Compound; Space group; Method; Remark; E_f [eV atom⁻¹]
NaPd₂H; Fd-3m; DFT (LDA); -; -0.2
AgHg₂I₅; P1; DFT-r2SCAN; -; -0.5
CsRbV₂N₄; F-43m; LAK; doubtful: it includes the strain energy of another functional's geometry; -1.0
YPt2NiB; P4/mmm; RPA@r2SCAN; -; -0.6